First-principles data

crystal  system  theory  remark  result
O at an interstitial site in a-InGaZnO4  averaged across sites  DFT-r2SCAN  a learned potential made the glass; not checked against measurements, and a related check on crystals missed; the RPA puts such levels lower in energy  trap depth Ec − Et (0/2-) 0.84 eV
V_O defect in amorphous In-Ga-Zn oxide, In/Ga/Zn = 2/1/3  162-atom supercell, sample 2  DFT-HSE06  a learned potential made the glass; not checked against measurements; the RPA puts such levels lower in energy  depth of the thermodynamic transition level ε(+2/0) below the CBM, using the most stable site for each charge -0.39 eV
oxygen vacancy in amorphous In–Zn–O (In:Zn = 1:3)  153-atom supercell, sample 1  DD-PBE0  a learned potential made the glass; not checked against measurements  depth of the thermodynamic transition level ε(+2/0) below the CBM, using the most stable site for each charge 0.10 eV
N-doped amorphous In-Ga-O (one N_O, In:Ga = 1:1)  O site originally coordinated by Ga (1.83 Å) and two In (2.09 and 2.10 Å)  DD-PBE0  a learned potential made the glass; not checked against measurements, and a related check on crystals missed; a single hole may be bound too weakly; one site in one model; includes a lasting rearrangement of the glass  trap depth Ec − Et (+/0) 2.39 eV; trap level Et − Ev (+/0) 1.06 eV
amorphous indium gallium zinc oxide (In:Ga:Zn = 4:2:3 in atomic ratio) with interstitial oxygen  peroxide site, bond lengths at q = 0: O(1)–Ga 1.92 Å, O(1)–Zn 2.08 Å, O(2)–Zn 1.94 and 1.99 Å  DD-PBE0  a learned potential made the glass; not checked against measurements, and a related check on crystals missed; a single hole may be bound too weakly; one site in one model  trap depth Ec − Et (0/-) 0.78 eV; trap depth Ec − Et (-/2-) 1.57 eV; trap level Et − Ev (0/-) 2.32 eV; trap level Et − Ev (-/2-) 1.53 eV
N on O's site in amorphous In-Zn oxide (In:Zn = 1:1)  at an O site originally bonded to Zn at 1.93 Å, In at 2.11 Å, In at 2.13 Å, In at 2.62 Å  DD-PBE0  a learned potential made the glass; not checked against measurements, and a related check on crystals missed; one site in one model  trap depth Ec − Et (+/-) 0.91 eV; trap level Et − Ev (+/-) 1.64 eV
Cl-doped amorphous Ga-Zn-O (one Cl_O, Ga:Zn = 1:5)  oxygen position formerly bound to one gallium (1.84 Å) and three zinc atoms (1.96, 2.06, 2.15 Å)  DFT-HSE06  a learned potential made the glass; not checked against measurements; one site in one model; the ion has left its site, so it's more like an interstitial near a neutral vacancy  trap depth Ec − Et (+/-) 0.05 eV
F on O's site in amorphous Ga-Zn oxide (Ga:Zn = 5:1)  at an O site originally bonded to Ga at 1.85 Å, Ga at 1.86 Å, Ga at 1.96 Å  DFT-r2SCAN  a learned potential made the glass; not checked against measurements; one site in one model; may include the glass's own relaxation  trap depth Ec − Et (+/-) -0.44 eV
h-BN (monolayer, free-standing), defect: Na_B  -  dielectric-dependent range-separated hybrid r2SCAN  the conduction band edge is a weakly bound state; such values missed their lab check  trap depth Ec − Et (+/0) 6.43 eV; trap depth Ec − Et (0/-) 3.13 eV; trap depth Ec − Et (-/2-) 0.96 eV
substitutional F at the O site in amorphous Ga2O3  at the position of a host O atom formerly bound to Ga (1.86 Å), Ga (1.89 Å) and Ga (1.96 Å)  DFT-HSE06  a learned potential made the glass; not checked against measurements; one site in one model; includes a lasting rearrangement of the glass  trap depth Ec − Et (+/-) -0.08 eV
self-trapped hole center in the peroxide configuration (q = +2) in amorphous In-Ga-Zn oxide (1:1:2 cation ratio)  on atoms no more than a few Å from an O site at the VB top that originally had 1.88 Å, 1.90 Å and 1.91 Å bonds to Zn  HSE06 (relaxed in HSE06)  a learned potential made the glass; not checked against measurements, and a related check on crystals missed; one site in one model; includes a lasting rearrangement of the glass  trap depth Ec − Et (2+/0) 1.85 eV; trap depth Ec − Et (2+/+) 1.82 eV; trap level Et − Ev (2+/0) 0.66 eV; trap level Et − Ev (2+/+) 0.68 eV
amorphous indium gallium oxide (In:Ga = 3:1 in atomic ratio) with interstitial oxygen  at a site where it relaxes in charge state 0 to a peroxide ion, with O–In bonds of 2.23 and 2.24 Å on one O and 2.07 and 2.17 Å on the other  HSE06 (relaxed in HSE06)  a learned potential made the glass; not checked against measurements, and a related check on crystals missed; the RPA puts such levels lower in energy; one site in one model  trap depth Ec − Et (0/2-) 0.70 eV
amorphous indium gallium zinc oxide (In:Ga:Zn = 1:3:2 in atomic ratio) with interstitial hydrogen  averaged over samples  HSE06 (relaxed in HSE06)  a learned potential made the glass; not checked against measurements; the RPA puts such levels lower in energy  depth of the (+1/-1) level below the conduction band edge with each charge state at its most stable site and only the hydride counted at -1 -0.57 eV
interstitial O2 in a-InGaZnO with In:Ga:Zn = 4:1:1  site by a void, relaxed structure for q = 0: triplet O2, zero metal coordination on each O  DD-PBE0  a learned potential made the glass; not checked against measurements, and a related check on crystals missed; one site in one model  trap depth Ec − Et (0/2-) 0.52 eV; trap depth Ec − Et (0/-) 0.90 eV; trap depth Ec − Et (-/2-) 0.15 eV
F-doped amorphous In-Zn-O (one F_O, In:Zn = 1:5)  O site originally coordinated by Zn (1.94 Å) and two In (2.09 and 2.25 Å)  DFT-HSE06  a learned potential made the glass; not checked against measurements; one site in one model; may include the glass's own relaxation; includes a lasting rearrangement of the glass  trap depth Ec − Et (+/-) -1.17 eV
one N atom replacing one O atom in amorphous In-Ga-Zn oxide (In:Ga:Zn atomic ratio 1:4:1)  O site originally coordinated by three Ga at 1.82, 2.03 and 2.18 Å and one In at 2.34 Å  HSE06 (relaxed in HSE06)  a learned potential made the glass; not checked against measurements, and a related check on crystals missed; one site in one model  trap depth Ec − Et (+/0) 1.45 eV; trap depth Ec − Et (0/-) 1.53 eV; trap level Et − Ev (+/-) 1.68 eV; trap level Et − Ev (+/0) 1.72 eV; trap level Et − Ev (0/-) 1.64 eV
one H trapped in an O vacancy in amorphous In2O3  averaged across sites  DFT-HSE06  a learned potential made the glass; not checked against measurements; the RPA puts such levels lower in energy; only 7 of 21 sites gave a value; leaves out sites that trap nothing, so probably too deep for the whole film; some of its traps are shallow in r2SCAN, and may ionise in a larger cell  trap depth Ec − Et (+/-) -1.14 eV; CTL (+1/-1) depth from the CBM, including any downhill hop at each charge -1.41 eV
O vacancy holding two H in amorphous In-Ga-Zn oxide (In:Ga:Zn = 3:1:2)  averaged across sites  DFT-HSE06  a learned potential made the glass; not checked against measurements; the RPA puts such levels lower in energy  trap depth Ec − Et (2+/0) -0.89 eV; CTL (+2/0) depth from the CBM, including any downhill hop at each charge -0.79 eV
amorphous indium gallium zinc oxide (In:Ga:Zn = 5:1:3 in atomic ratio) with interstitial hydrogen  168-atom supercell, sample 1  DFT-r2SCAN  a learned potential made the glass; not checked against measurements; the RPA puts such levels lower in energy  depth of the (+1/-1) level below the conduction band edge with each charge state at its most stable site and only the hydride counted at -1 -1.02 eV; depth of the thermodynamic transition level ε(+1/-1) below the CBM, using the most stable site for each charge -1.02 eV